Calculated properties

According to AM05, hexagonal YSiGe (P6/mmm, No. 191) has a density of states N(E) averaged over approximately E_F ± 0.4 eV of 0.533 states/eV per atom.

According to SOGGA, monoclinic Y6Si2PTe3 (C2/m, No. 12) (under biaxial strain of +3% in the (001) plane) has a density of states N(E) averaged over approximately E_F ± 0.4 eV of 0.265 states/eV per atom.

According to DFT-r2SCAN, hexagonal Hf3ZrIn2C2 (P-6m2, No. 187) has a density of states N(E) averaged over approximately E_F ± 0.4 eV of 0.275 states/eV per atom and an energy relative to the ordered P3m1 structure of 0.051 meV/atom.

According to optB88-vdW, rhombohedral La3Co7Pd2 (R-3m, No. 166) (lattice parameters set to La3Ir7Pd2 values) has a density of states N(E) averaged over approximately E_F ± 0.4 eV of 1.385 states/eV per atom, a degree of spin polarisation around E_F of -64.19 % and a largest on-site spin moment of 1.351 Bohr magnetons.